Compound; Space group; Theory; Mean atomic volume [Å3/atom]
BaCaZnAg; No. 38; r²SCAN; 31.6
CdCu₂O₃; No. 59; HSE06; 12.0